[r²SCAN] a C dangling bond (backed by three Si) near the interface of SiO2 on the polar faces of 4H-SiC, 0.8 Å into the 4H-SiC from interface 2, the C face, (000-1), of 4H-SiC against SiO2, total charge +1, reaction: C-H + H on an anion → bare C + H2 (remark: one path at one site in one model; only H's modes are counted; the same calculation in HSE06 missed its lab check): zero-point correction to the forward barrier (with hydrogen) = -0.203 eV, zero-point correction to the forward barrier (with deuterium) = -0.143 eV, zero-point correction to the reverse barrier (with hydrogen) = 0.041 eV, zero-point correction to the reverse barrier (with deuterium) = 0.029 eV, zero-point correction to the reaction energy (with hydrogen) = -0.243 eV, zero-point correction to the reaction energy (with deuterium) = -0.172 eV
[r²SCAN] regular network O atom close to the interface of amorphous HfO2 on amorphous InGaZnO4, 2.7 Å into the amorphous InGaZnO4 from interface 1, total charge +1, reaction: O-H → H on another O, sought towards the channel's middle (remark: one path at one site in one model; may include a change elsewhere in the stack; only H's modes are counted, with one too many at the saddle; not checked against measurements): zero-point correction to the forward barrier (with hydrogen) = -0.125 eV, zero-point correction to the forward barrier (with deuterium) = -0.088 eV, zero-point correction to the reverse barrier (with hydrogen) = -0.132 eV, zero-point correction to the reverse barrier (with deuterium) = -0.093 eV, zero-point correction to the reaction energy (with hydrogen) = 0.007 eV, zero-point correction to the reaction energy (with deuterium) = 0.005 eV